DFT results

According to rev-vdW-DF2//r2SCAN+rVV10, the reaction O-H* + HfCp2Me2 → O-Hf(C5H5)2Me* + CH4 (HfCp2Me2 = bis(cyclopentadienyl)dimethylhafnium) at a full inhibitor layer of (dimethylamino)trimethylsilane (bound by SiMe3(NMe2) + H* → SiC3H9* + C2H7N; 2.5 per nm²) on amorphous HfO2 with 6.7 OH/nm² (slab cell with a surface area of 1.19 nm²) (remark: not checked against measurements; one patch of a glass that a learned potential made) has a transition-state energy (relative to the separated reactants) of 1.55 eV, an activation barrier (from the adsorbed state) of 2.21 eV, a shift of the transition-state energy by the inhibitor (inhibited less uninhibited surface, each at its best site) of 1.82 eV, a reaction energy (from the separated reactants to the adsorbed products) of -0.70 eV and a reaction energy (from the separated reactants to the separated products) of -0.57 eV.
At the LAK on r2SCAN geometries level, a Ga atom (bonded to 4 O; 3.72 Å from the defect) at an O vacancy holding two H (charge 0; as two H on metals; the missing O was bonded to 1 In, 1 Ga and 2 Zn; nearest metals Ga at 1.9 Å, Zn at 2.1 Å, Zn at 3.1 Å, In at 3.3 Å and In at 3.4 Å) in amorphous InGaZnO4 (cooled at 270 K/ps) (remark: such values missed their lab check; a learned potential made the glass; includes a lasting rearrangement of the glass) shows a quadrupole coupling C_Q of ⁷¹Ga of 22.0 MHz.